When high quartz (silica) is calculated with non-SCC DFTB (tight binding), the energy per atom referenced to the Fd-3m structure is -25.27 meV per atom. We ran r²SCAN on MnIrCoGe in F-43m and found that its magnetic moment is 1.3 μB/atom. When TeS3O8 in C2 is calculated with RS-DDH, the computed band gap Eg is 4.9 eV. When InGa5Al2As8 in C2 (at 3 GPa) is calculated with HSE06, the CBM effective mass is 0.11 m_0. When Mg4Hg2STe5 in P3m1 (at 3 GPa) is calculated with optB88-vdW, the cell volume per atom is 25 Å³/atom. When C11H17NSe3 in P1 is calculated with GW (G₀W₀@r2SCAN), the computed Eg (direct) is 5.184 eV. When SrLaO4 in C2/m (C2/m ordered phase, 54% dissimilar pairs) is calculated with r²SCAN, the cell volume per atom is 16 Å³/atom. When InPS3Se in P1 is calculated with LDA, the orientationally averaged effective hole mass (harmonic average) is 0.772 m_0. When IrGe in Pnma is calculated with AM05, the average DOS within approximately ±0.2 eV of the Fermi level is 0.546 states/eV per atom. When Na2LiCoH6 in P-3m1 is calculated with r²SCAN, the Voigt–Reuss–Hill shear modulus is 16.37 GPa, the E_Hill is 39.62 GPa, the second-order elastic constant C11 is 60.21 GPa, the second-order elastic constant C12 is 11.90 GPa and the second-order elastic constant C13 is -3.23 GPa. We ran LDA on ordered WGe0.75Si1.25 in Cm ((010) plane strained biaxially by +1.2%) and found that its computed band gap Eg is 0.0 eV. When Ni2CuAl4 in R3m is calculated with r2SCAN+rVV10, the average DOS within approximately ±0.2 eV of the Fermi level is 0.423 states/eV per atom. When CuLaPd in P-62m is calculated with optPBE-vdW, the computed band gap Eg is 0.0 eV. We ran LDA on RuCl2F6 in R-3 and found that its magnetic moment is 0.2 μB/atom. We ran DD-RSH-CAM on MgGa2GeO6 in R-3 and found that its threshold energy for strong absorption (10 per micrometer) is 7.795 eV, its reflectivity at 589 nm is 6.908 %, its refractive index at 589 nm is 1.713, its imaginary refractive index (589 nm) is 0.000, its refractive index at 193 nm is 1.883 and its imaginary refractive index (193 nm) is 0.000. We ran HSE06+D3 on CdI2-type silicon disulfide (under +2.25% shear between [0001] and [1-100]) and found that its computed band gap Eg is 2.2 eV. When Ta15Ru in Pm-3m (at 10 GPa) is calculated with GGA-PBEsol, the average DOS within approximately ±0.4 eV of the Fermi level is 1.093 states/eV per atom. We ran PET-OMat-S (machine-learned potential) on MgNbCu2 in Fm-3m and found that its Voigt–Reuss–Hill shear modulus is 48.43 GPa, its E_Hill is 128.0 GPa, its second-order elastic constant C11 is 154.3 GPa, its second-order elastic constant C12 is 101.9 GPa, its second-order elastic constant C44 is 72.98 GPa and its polycrystalline Poisson's ratio ν (Hill average) is 0.321. We ran r²SCAN on Nb2TiSiC4 in P3m1 and found that its second-order elastic constant C33 is 227.1 GPa, its second-order elastic constant C44 is 58.45 GPa, its polycrystalline Poisson's ratio ν (Hill average) is 0.358, its longitudinal wave velocity of the polycrystalline aggregate is 7.423 km/s, its polycrystalline transverse sound velocity is 3.492 km/s and its Debye temperature ΘD from the average sound velocity is 498.6 K. We ran HSE06 on Sn3HfSSe7 in Cm (+0.5% uniaxial strain along [010]) and found that its computed band gap Eg is 0.6 eV. We ran GLLB-SC on CaTiPb2O6 in P4mm (+1.5% biaxial strain in the (001) plane, other dimensions held) and found that its computed Eg (direct) is 2.552 eV. We ran HSE06+D3 on SbGaCl6 in C2 and found that its threshold energy for strong absorption (10 per micrometer) is 4.125 eV, its reflectivity at 589 nm is 11.49 %, its refractive index at 589 nm is 2.026, its imaginary refractive index (589 nm) is 0.000, its refractive index at 193 nm is 2.488 and its imaginary refractive index (193 nm) is 1.004. When CaGd3Se4 in Cmmm is calculated with r²SCAN (remark: not the ground state; without LO-TO splitting), the highest phonon wavenumber at q = 0 (without LO–TO splitting) is 211 cm-1. We ran GGA-PBEsol on WMo4Si3 in I4/mcm (remark: doubtful: two programs disagree under PBEsol) and found that its imaginary refractive index (589 nm) is 2.672. We ran HSE06+BSE on Rb3ReO4 in Imm2 and found that its binding energy of the lowest zero-momentum exciton is 2.525 eV and its optical gap (lowest bright exciton) is 2.410 eV. When LiIn2Se3I in Cm is calculated with rSCAN, the computed Eg (direct) is 1.760 eV. We ran RPA@r2SCAN on WAs2 (tungsten diarsenide) in Cmc2_1 and found that its energy per atom referenced to the C2/m structure is 51.57 meV per atom. When a sheet of MgCl2 is calculated with GW (G₀W₀@r2SCAN) (remark: doubtful), the computed band gap Eg is 10.1 eV. When VFe4AlSi2 in R3m is calculated with r²SCAN, the average DOS within approximately ±0.4 eV of the Fermi level is 0.390 states/eV per atom. We ran HISS on RhCo2Pt2Al5 in P4/mmm (remark: doubtful; without LO-TO splitting) and found that its highest phonon wavenumber at q = 0 (without LO–TO splitting) is 398 cm-1. We ran GGA-PBEsol on CoPd4Ni2Fe in P4mm and found that its average DOS within approximately ±0.2 eV of the Fermi level is 1.230 states/eV per atom, its spin polarisation of the electronic states near the Fermi level is -71.72 % and its max. atomic spin moment ms is 2.960 μ_B. We ran TM on GeZrO3 in Pm-3m and found that its threshold energy for strong absorption (10 per micrometer) is 2.475 eV, its reflectivity at 589 nm is 30.70 %, its refractive index at 589 nm is 3.462, its imaginary refractive index (589 nm) is 0.270, its refractive index at 193 nm is 1.445 and its imaginary refractive index (193 nm) is 1.536.